{"compound": "HfO2 (polar orthorhombic Pca2₁) doped with Cr on 18.8% of the cation sublattice and charge-balanced by vacancies on 4.69% of O sites", "system": "0 GPa, Hf26Cr6O61 quasirandom supercell, single configuration", "method": "r2SCAN+rVV10", "density (ρ) [g/cc]": 9.475, "effective frequency of the polar lattice vibrations [cm^-1]": 299}